Simulation summary

When MoS₂ (monolayer) after 1:2 replacement of sulfur by oxygen (5.7 S nm⁻² replaced) (A = 1.40 nm² per surface cell) is calculated with r²SCAN+rVV10 (remark: a rebuilt layer, which a real surface needn't reach; from a provisional projection), the mean ICOHP of the intact back bonds to S before the modification (surface Mo bonded to 1 O of the added atoms) is -3.46 eV and the mean ICOHP of the intact back bonds to S after the modification (surface Mo bonded to 1 O of the added atoms) is -3.42 eV.